DFT results

## CuMn3Pt4 (Pmmm, No. 47)
DFT (r2SCAN) results
mean atoms-in-molecules (AIM) charge on Mn: 0.99 e
mean atoms-in-molecules (AIM) charge on Pt: -0.81 e
mean atoms-in-molecules (AIM) charge on Cu: 0.27 e

## ScTiGa (P4/nmm)
DFT (r2SCAN) results
main component Vzz of the EFG tensor at Sc: -1.68 ×10²¹ V/m²
Sc-site field-gradient asymmetry parameter: 0.00
Sc quadrupolar coupling constant CQ (absolute value): 8.95 MHz
frequency of the uppermost Sc NQR line: 1.92 MHz
main component Vzz of the EFG tensor at Ti: -2.00 ×10²¹ V/m²
Ti-site field-gradient asymmetry parameter: 0.00

## AuIn3Sc4 (P4/mmm, No. 123)
DFT (r2SCAN) results
interband ε2 at 0.5 eV: 40
interband ε2 at 0.75 eV: 32
interband ε2 at 1 eV: 32
interband ε2 at 1.25 eV: 24
interband ε2 at 1.5 eV: 17
interband ε2 at 2 eV: 16

## Br8MnSn2Sr (P2/m, No. 10)
r²SCAN+U+rVV10 results
valence-band separation Ev1 − Ev2 within the VBM spin channel: 0.12 eV

## AlCa (Cmcm, No. 63)
DFT (r2SCAN) results
optical reflectivity R at 450 nm: 54 %
optical reflectivity R at 550 nm: 59 %
optical reflectivity R at 633 nm: 62 %
optical reflectivity R at 650 nm: 63 %

## CaPd4Sn2Y (P-6m2, No. 187)
DFT (r2SCAN) results
N(EF): 0.49 per eV per atom

## Au2RuSc3 (P4/mmm, No. 123)
DFT (r2SCAN) results
main component Vzz of the EFG tensor at Ru: 6.27 ×10²¹ V/m²
Ru-site field-gradient asymmetry parameter: 0.00
Ru quadrupolar coupling constant CQ (absolute value): 69.7 MHz
frequency of the uppermost Ru NQR line: 20.9 MHz

## MnO3Si (C2/c, No. 15)
r²SCAN+U results
dE_g/dP: -15.0 meV/GPa
calculated band-gap deformation potential dE_g/d ln V: 1.20 eV
calculated direct band gap deformation potential ∂Eg,dir/∂ln V: 1.48 eV
d ln M/d ln V: 0.04
bulk modulus: 80.1 GPa
observed: bulk modulus = 88 GPa (clinopyroxene HP-C2/c, high-pressure phase)